According to the learned potential PET-MAD, at its own relaxed structure and not DFT's, HfMg2O4 [P4_122] has a V0 (MLIP-relaxed structure) of 11.67 Å³ per atom, a MLFF-predicted E_form after MLFF relaxation of -3.289 eV atom⁻¹ and a MLIP energy above competing phases (MLIP-relaxed structures) of 49 meV per atom.
According to r2SCAN+rVV10, SnMg2PBr3 [P-3m1] has a cell volume per atom of 25.0 Å³ per atom.
At the r2SCAN level, NbMnAuSnSi [C2/m] shows a maximum local magnetic moment of 3.68 μB, a magnetic polarization J of 0.00 T, a magnitude of the spin polarization at the Fermi level of 0.00 % and an energy by which FM order is favored over the best competing order of -24 meV per magnetic atom.
At the r2SCAN level, ScNaTe2 [P-3m1] shows a magnetic moment per atom of 0.00 Bohr magnetons per atom.
At the r2SCAN level, PdO2 [P-3m1] shows a crystal density of 6.49 g/cm^3 and a cohesive energy of the solid of 3.69 eV atom⁻¹. As measured, PdO2 (rutile, P42/mnm) has a density of 7.44 g/cm³ (powder, pycnometric).
At the r2SCAN level, CrNi2Ir [I4/mmm] (remark: the magnetic order is undecided) shows a maximum local magnetic moment of 2.55 μB, a magnetic polarization J of 0.66 T, a magnitude of the spin polarization at the Fermi level of 16 % and an energy by which FM order is favored over the best competing order of 22 meV per magnetic atom.
At the r2SCAN level, Co3Rh5 [Amm2] shows a ΔHf of 0.01 eV atom⁻¹.
At the HSE06 level, ReMgO3 [R3c] shows a calculated band gap of 2.72 eV.
According to r2SCAN+rVV10, diphosphorus triselenide (P2Se3) [C2/c] (no spin) has a ΔHf of -0.04 eV atom⁻¹.
According to r2SCAN+U, Mo3Ni2Cs2O12 [P2_13] has a shear modulus of elasticity of 32 GPa and an elastic modulus (E) of 79 GPa.
According to r2SCAN, the (10-10) face of Mn2LaN2 [P-3m1] has a work function Φ of 2.70 eV.
At the r2SCAN+rVV10 level, Cu3WAs4 [P-3m1] (no spin) shows a cell volume per atom of 16.3 Å³ per atom.
According to r2SCAN, CoLa2N3 [Immm] has a maximum local magnetic moment of 1.53 μB, a magnetic polarization J of 0.28 T, a magnitude of the spin polarization at the Fermi level of 68 % and an energy by which FM order is favored over the best competing order of 9 meV per magnetic atom.
According to r2SCAN+U, Mo2CrBO6 [Pnma] has a cell volume per atom of 10.4 Å³ per atom.
According to r2SCAN, Be15Fe2Hf2 [R-3m] has a magnetic moment per atom of 0.00 Bohr magnetons per atom.
At the HSE06 level, MnAl2BO6 [Pnma] shows a calculated band gap of 3.27 eV.
At the r2SCAN+rVV10 level, Zr4Sc3S7 [P-6] shows a maximum local magnetic moment of 0.20 μB, a magnetic polarization J of 0.00 T, a magnitude of the spin polarization at the Fermi level of 0.00 % and an energy by which FM order is favored over the best competing order of -10 meV per magnetic atom.
According to r2SCAN+U, Mn4ZnO5 [I4/m] has a crystal density of 5.66 g/cm^3 and an E_hull (compound itself excluded from the hull) of 28 meV per atom.
According to r2SCAN+rVV10, 1T-zirconium ditelluride has a shear modulus of elasticity of 20 GPa and an elastic modulus (E) of 49 GPa.
At the PBEsol+DMFT at 600 K with U = 1 eV, J = 0.1 eV and a fixed double counting level, BeRuFe3V2Si [Pmm2] (u: 1.0, j: 0.1, double counting: fixed, bands: pbesol, kelvin: 600) shows a magnetic-ion PDOS normalized to the total DOS at the poorer DMFT gap edge (0 when the gap is absent or determined by a wide band) of 0.00 %.
At the r2SCAN+U level, VSnInNa3O6 [C2] shows a bulk modulus B of 108 GPa.
At the r2SCAN level, Ba3P2F4 [P4/mmm] shows a magnetic moment per atom of 0.00 Bohr magnetons per atom.
According to r2SCAN, MoBeO3 [P2_1/c] has a magnetic moment per atom of 0.00 Bohr magnetons per atom.
According to r2SCAN, CuMnNaAsTe [P3m1] has a maximum local magnetic moment of 3.98 μB, a magnetic polarization J of 0.42 T, a magnitude of the spin polarization at the Fermi level of 59 % and an energy by which FM order is favored over the best competing order of 12 meV per magnetic atom.
According to r2SCAN+rVV10, the (301) face of CuAg3TeS [I2_13] has a surface energy per unit area of 0.55 J/m2.
According to r2SCAN, HfMoMn4Al2 [P4/mmm] has a ΔHf of -0.17 eV atom⁻¹.
According to r2SCAN, Al3NiGe3 [R3m] has a ΔHf of -0.15 eV atom⁻¹.
At the r2SCAN level, V2MnS3 [R-3c] shows a magnetic moment per atom of 0.00 Bohr magnetons per atom.
At the r2SCAN+rVV10 level, arsenic monofluoride (AsF) [P2_1] shows a crystal density of 4.27 g/cm^3, an E_hull (compound itself excluded from the hull) of 13 meV per atom and a cohesive energy of the solid of 3.49 eV atom⁻¹.
According to r2SCAN, MgCuGe3N5 [P2_1/c] has a crystal density of 5.20 g/cm^3, an E_hull (compound itself excluded from the hull) of 40 meV per atom and a cohesive energy of the solid of 4.45 eV atom⁻¹.
According to r2SCAN+rVV10, NiBSb2 [I4/mmm] has a crystal density of 7.18 g/cm^3, an E_hull (compound itself excluded from the hull) of 257 meV per atom, a cohesive energy of the solid of 4.10 eV atom⁻¹ and a total DOS at the Fermi energy of 0.36 per eV per atom.
At the r2SCAN+U level, YFeSc2O6 [Pnma] shows a crystal density of 4.26 g/cm^3.